First-principles data

crystal  case  method  remark  result
amorphous In2O3  O atom (bonded to 3 In; 3.24 Å from the defect) at an O vacancy holding two H (charge 0; as two H on metals; the missing O was bonded to 4 In; nearest metals In at 2.0 Å, In at 2.1 Å, In at 2.9 Å, In at 3.2 Å and In at 3.6 Å)  HSE06 on r²SCAN geometries  such values missed their lab check; a learned potential made the glass; the structure isn't a minimum in HSE06  nuclear quadrupole coupling constant C_Q of ¹⁷O 6.03 MHz
gas-phase reaction CoI2 → CoI + I  -  a collision-limit estimate on CCSD(T)//PBE0-D3(BJ) with Lindemann falloff  not checked against measurements; spin-orbit coupling is treated only roughly; a large T1 diagnostic  log10 of the upper limit to the rate constant in s⁻¹ at 300 °C in 100 Pa of N$_2$ -16.1